| crystal | space group | system | theory | result | expt. |
|---|---|---|---|---|---|
| Zr3Co3Ge2Si | P-6, No. 174 | - | DFT (PBE) | density of states within about 0.2 eV of the Fermi level 0.684 states/eV per atom; spin polarisation near the Fermi level 8.51 %; largest spin moment on one atom 0.246 μB | - |
| Mn5Co4Pt | P4/mmm, No. 123 | - | revTPSS | density of states within about 0.2 eV of the Fermi level 0.663 states/eV per atom; spin polarisation near the Fermi level 82.89 %; largest spin moment on one atom 3.339 μB | - |
| IrRhAl6 | P-6m2 | on the lattice of IrRhCu6 | r2SCAN meta-GGA | density of states within about 0.2 eV of the Fermi level 0.229 states/eV per atom | - |
| MoAs2 (molybdenum diarsenide) | I4/mmm, No. 139 | - | r2SCAN+rVV10 | density of states within about 0.2 eV of the Fermi level 0.660 states/eV per atom | - |
| Hf3ZrC4 | R-3m | -0.75% uniaxial strain along [0001] | DFT (PBEsol) | density of states within about 0.2 eV of the Fermi level 0.144 states/eV per atom | - |
| orthorhombic platinum monosilicide | - | -1% (001) biaxial strain | DFT (PBEsol) | density of states within about 0.2 eV of the Fermi level 0.238 states/eV per atom; energy relative to the unstrained cell 2.817 meV/atom; mean in-plane stress, positive in tension -2.950 GPa | - |
| Zr2HfCN2 | P3m1, No. 156 | - | DFT (PBEsol) | density of states within about 0.2 eV of the Fermi level 0.283 states/eV per atom | - |
| HfSi3C2Ge2 | P3m1, No. 156 | at a pressure of 12 GPa | DFT (PBE) | density of states within about 0.2 eV of the Fermi level 0.249 states/eV per atom | - |
| FeB-type YNi | Pnma, No. 62 | at a pressure of 5 GPa | DFT (PBEsol) | density of states within about 0.2 eV of the Fermi level 0.712 states/eV per atom; melting point 1402 K | YNi (FeB type, Pnma) at ambient pressure: melting point = 1070 °C |
| ThCr2Si2-type LaCo2P2 | - | +3% biaxial strain in (110), no Poisson relaxation | DFT (PBEsol) | density of states within about 0.2 eV of the Fermi level 0.875 states/eV per atom; mean in-plane stress, positive in tension 7.606 GPa | - |
| fcc aluminium | - | ε_[111] = -2%, uniaxial | r2SCAN meta-GGA | density of states within about 0.2 eV of the Fermi level 0.358 states/eV per atom; mean Fermi velocity 15.29 10⁵ m/s | - |
| hexagonal molybdenum monophosphide | - | - | WC | density of states within about 0.2 eV of the Fermi level 0.385 states/eV per atom; mean Fermi velocity 6.296 10⁵ m/s | - |
| CoNiCu | P3m1, No. 156 | - | r2SCAN meta-GGA | density of states within about 0.2 eV of the Fermi level 0.884 states/eV per atom; mean Fermi velocity 3.493 10⁵ m/s; spin polarisation near the Fermi level -67.67 %; largest spin moment on one atom 1.968 μB | - |
| MgPb | P4/mmm, No. 123 | +3.6% biaxial strain in (001), no Poisson relaxation | PBE+D3(BJ) | density of states within about 0.2 eV of the Fermi level 0.460 states/eV per atom; mean Fermi velocity 12.08 10⁵ m/s; mean in-plane stress, positive in tension 2.765 GPa | - |
| Ti3Co3Ge2Si | P-6 | -1% biaxial strain in the (0001) plane | DFT (PBEsol) | density of states within about 0.2 eV of the Fermi level 0.726 states/eV per atom; energy relative to the unstrained cell 2.336 meV/atom; mean in-plane stress, positive in tension -2.950 GPa | - |
| SrCaHfAlO6 | F-43m | -4.5% biaxial strain in the (001) plane, other dimensions held | DFT (PBE) | density of states within about 0.2 eV of the Fermi level 0.427 states/eV per atom; energy relative to the unstrained cell 69.34 meV/atom; mean in-plane stress, positive in tension -22.35 GPa | - |